First-principles data

- Nb₂TiO₅ [P-1, triclinic]: r2SCAN+U formation energy per atom -2.91 eV per atom
- Ti4Mn [I4/m]: DFT (r2SCAN) V/N 15.6 Å³/atom
- ScCo2Pt [Pmmn]: DFT (r2SCAN) crystal density 10.06 g/cm3, formation energy with respect to competing phases 232 meV atom⁻¹, cohesive energy of the solid 5.22 eV per atom, DOS(E_F) 0.62 per eV per atom
- FeMnBi₂O₆ [P1, triclinic]: hybrid DFT (HSE06) theoretical band gap E_g 2.08 eV
- AlSmSF₄ [C2/m, monoclinic]: r2SCAN+rVV10 V/N 13.9 Å³/atom
- Co₂Mo₃Ti₅Zr₁₈ [P-6m2, hexagonal]: DFT (r2SCAN) theoretical band gap E_g 0.00 eV
- SrCoO2F [Imma]: r2SCAN+U site magnetic moment (max.) 2.01 μ_B, volume magnetization μ_0M 0.00 T, absolute value of the spin polarization at E_F 0.00 %, lowest energy among non-FM spin configurations, referenced to FM -34.3 meV per magnetic atom
- V2(CN2)N2 [C2/m]: DFT (r2SCAN) theoretical smallest direct band-gap energy E_g,dir 0.31 eV
- BaWSe4 [Pnma]: hybrid DFT (HSE06) theoretical band gap E_g 1.45 eV
- CuScO [P-1], no spin: DFT (r2SCAN) formation energy per atom -2.16 eV per atom
- TaSr₂P₂ [Ibam, orthorhombic]: DFT (r2SCAN) V/N 26.0 Å³/atom
- ordered In₀.₇₅Al₀.₂₅Bi [I-42m, tetragonal]: r2SCAN+rVV10 elastic shear modulus 19 GPa, Young's modulus (Y) 49 GPa
- Ca₃CSe [P3m1, trigonal], NM calculation: DFT (r2SCAN) crystal density 2.52 g/cm3, cohesive energy of the solid 4.25 eV per atom, DOS(E_F) 0.341 per eV per atom
- AgCO₂F₂ [P2₁/c, monoclinic]: hybrid DFT (HSE06) theoretical smallest direct band-gap energy E_g,dir 2.79 eV
- SnMn₂₂B₆(100) [Fm-3m, cubic]: DFT (r2SCAN) surface energy σ 2.13 J m⁻²
- iron tetrafluoride [Fdd2, orthorhombic]: r2SCAN+U elastic shear modulus 19 GPa, Young's modulus (Y) 48 GPa